Computed values

At the GGA-PBEsol level, tetragonal BeNaAgSiSe₄ [I-4, #82] shows a ΔEf of -0.56 eV per atom.